orthorhombic Cu₂ZnSiS₃Te (Amm2), Cm ordered phase, 42% dissimilar pairs by HSE (remark: doubtful: it includes the strain energy of another functional's geometry) → energy relative to the Cm order with 50% unlike pairs 11.18 meV/atom
La3Sb2Te (P-3m1) by r²SCAN → formation energy -1.67 eV/atom